Al5O8 (P63mc) by r²SCAN => plasma energy ħω_p 0.85 eV, rms electron group velocity at EF 0.84 ×10⁵ m/s, ρ0 × λ 65.8 ×10⁻¹⁶ Ω m², ħω_p,min 0.60 eV, ωp,max 0.95 eV, electrical resistivity times electron mean free path (ρ·λ) for transport along the best axis 53.9 ×10⁻¹⁶ Ω m²
C12H22Cl2MgN10O6 (P-1, triclinic) by r²SCAN+rVV10 => average Bader volume of Mg 4.7 Å3, average Bader volume of C 9.5 Å3, average Bader volume of O 19.1 Å3, average Bader volume of N 13.1 Å3, average Bader volume of H 3.5 Å3, average Bader volume of Cl 37.4 Å3
LuSeAt (Pmmn, orthorhombic) by r²SCAN+rVV10 => average Bader volume of Lu 14.9 Å3, average Bader volume of Se 35.7 Å3, average Bader volume of At 54.1 Å3
LaPtCuAl2 (P4/nmm, tetragonal) by r²SCAN => formation energy per atom -0.82 eV per atom